Calculated properties

Within LAK ΔSCF on r²SCAN geometries, a Ta atom (bonded to 1 O at 1.90 Å and 5 N at 2.11 to 2.29 Å; in the electrode's outer plane) in a stack of amorphous Al2O3 between TaN(001) electrodes (remark: atoms' shifts narrowly missed their lab check; one small model of the interface; the stack has a lower, rebuilt form) is found to have a difference of the Ta 4f binding energy from that of gaseous TaF5 (the solid's counted from the Fermi level, and the gas's from the vacuum level) of -10.81 eV and a core-level Ta 4f binding-energy shift (relative to the mean line inside the electrode) of 0.87 eV.